Calculated properties

| compound | symmetry | theory | result |
|---|---|---|---|
| rhombohedral ordered InP0.25As0.25Sb0.5 | R3m, #160 | PBE+D3(BJ) | calculated VBM–CBM gap 0.00 eV |
| trigonal HgSn2SeTe2 | P-3m1, #164 | GGA-PBE | cell parameter a 4.420 angstrom; cell parameter along the c axis 10.56 angstrom; crystallographic density D_x 7.176 g/cm3; mean nearest-neighbour distance 3.079 angstrom; shortest Hg–neighbor distance in the first coordination shell 3.115 angstrom; distance from mercury to the furthest atom in its first coordination sphere 3.115 angstrom |
| cubic Ga12CdMn12Mg4 | I-43m, #217 | GGA-PBE | cell volume per atom 15.4 Å^3/atom |
| TiHf2C2N | I4mm | GGA-PBE | near-Fermi-level density of states (DOS, window half-width ≈ 0.2 eV) 0.222 states/eV per atom |